Calculated properties

Q: What does r2SCAN+rVV10 give for La₆Ge₂AsS₃ (space group C2/m)?
A: The intraband plasma frequency is 2.68 eV, the RMS Fermi velocity is 5.83 ×10⁵ m/s, the product of resistivity and mean free path is 40.5 ×10⁻¹⁶ Ω m², the plasma frequency along the direction where it is lowest is 2.41 eV, the maximum plasma frequency is 2.86 eV and the ρλ along the most favorable axis is 35.6 ×10⁻¹⁶ Ω m².